Simulation summary

When an N atom (in ClH3NSi; bonded to 2 H and Si; accepting an H bond from O, donating an H bond to O) of the adsorbed product of the step O-SiHCl2* + NH3 → O-SiHCl(NH2)* + HCl (earlier: SiHCl3 binds at O-H and loses Cl as HCl) on α-cristobalite SiO2(101) slab with single (Q3) silanols at a coverage of 4.9 nm⁻² (at a coverage of 0.61/nm²) is calculated with r2SCAN ΔSCF on r2SCAN+rVV10 geometries (remark: not checked against measurements; the product may have lower forms), the N 1s BE shift from N with 3 bonded H neighbors in NH3 vapor is -0.54 eV, the N 1s initial-state shift vs. N bound to 3 H in NH3(g) is 1.23 eV and the electronic relaxation part of the nitrogen 1s XPS shift, referenced to N attached to 3 H in NH3 vapour is -1.77 eV.
When an N atom (bonded to 3 Si) of intact adsorbed trisilylamine on F-terminated m-HfO2(-111) (18.3 F nm⁻²) (at a coverage of 0.76/nm²) is calculated with HSE06 ΔSCF on r2SCAN+rVV10 geometries (remark: not checked against measurements; the surface is metastable, as it has a lower form; a bond of the surface opens), the N 1s BE shift from N with 3 bonded Si neighbors in SiH3(NSi2H6) vapor is -0.14 eV.